DFT results

Task: estimate the LDA+U result for a sheet of FeCl3.
Answer: ionization energy 7.7 eV

Task: estimate the HSE result for a sheet of GeBiSbTe4 (-2% uniaxial strain in its plane, at right angles to a shortest lattice vector) (remark: doubtful).
Answer: ionization energy 5.4 eV

Task: estimate the PBE+rVV10L result for a two-dimensional structure of InSbSeTe₂ (remark: doubtful).
Answer: ionization energy 4.9 eV

Q: What does r²SCAN give for a sheet of Bi2SeTe2 (remark: doubtful)?
A: The ionization energy is 6.1 eV.

Q: What does DFT-LDA give for a sheet of HfSSe?
A: The ionization energy is 5.9 eV.

Task: estimate the GGA-PBE result for a two-dimensional structure of WSe₂.
Answer: ionization energy 5.1 eV

Task: estimate the DFT-LDA result for a two-dimensional structure of PbSnO₂ (uniaxial strain of -1.5% parallel to the shortest primitive vector) (remark: doubtful).
Answer: ionization energy 5.7 eV

Q: What does GGA-PBE give for a two-dimensional structure of GeS (uniaxial strain of +1.2% in the sheet plane, transverse to the shortest primitive vector)?
A: The ionization energy is 4.6 eV.